First-principles data

formula & case & method & remark & result \\
\hline
rhombohedral ZnPdF$_6$(01-12) covered by tetragonal TiGa$_3$(112) & - & r²SCAN+rVV10 & - & shortest film–substrate distance 1.88 angstrom; interface dipole Δ -3.47 eV \\
Co(0001)–single-layer WSi$_2$N$_4$ interface & - & r²SCAN+rVV10 with HSE06 band edges & this method failed a lab check: a barrier's change between two contacts, against spectra & n-type SBH 1.003 eV; p-type SBH 1.691 eV \\
TiRh$_3$ contact to ZnO(000-1) & - & r²SCAN with HSE06 band edges & this method failed its lab check & n-type SBH 0.19 eV; p-type SBH 2.31 eV \\
P-4m2 InGaSb2(001) [zincblende (100)] on Pm-3m RbCaF3(100) & - & r²SCAN+rVV10 & - & separation work 0.50 J/m2; shortest film–substrate distance 1.99 angstrom; interface dipole Δ 1.90 eV \\
Si-terminated La$_2$SiO$_5$(010) with an Au(111) overlayer & - & r²SCAN+rVV10 with HSE06 band edges & - & n-type SBH 3.24 eV \\
HgCdS (50% Hg)/MgSSe (87.5% Se) heterojunction, coherently strained to (001)-oriented InP & - & HSE06+SOC & - & E$_c$(MgS$_{0.125}$Se$_{0.875}$) - E$_c$(Hg$_{0.5}$Cd$_{0.5}$S) 1.819 eV; E$_v$(Hg$_{0.5}$Cd$_{0.5}$S) - E$_v$(MgS$_{0.125}$Se$_{0.875}$) 0.595 eV; theoretical band gap E$_g$ of Hg$_{0.5}$Cd$_{0.5}$S 1.161 eV; theoretical band gap E$_g$ of MgS$_{0.125}$Se$_{0.875}$ 3.575 eV \\
AlN(10−10) with a Pt(001) overlayer & - & r²SCAN+rVV10 & this method failed its lab check & ideal work of separation (W$_{sep}$) 3.03 J/m2; effective work of adhesion min(W$_{sep}$, 2γ_metal) 3.03 J/m2; contact angle 78 ° \\
Ge(111)/NiGe(101) heterointerface with Sb atoms occupying Ge sites & 0.9×10¹⁴ per cm² & DFT (r2SCAN) & the reference site may not be converged; an idealized interface; this method failed its lab check & segregation energy from bulk Ge -1.12 eV; segregation energy E$_{seg}$ from the NiGe interior -0.63 eV \\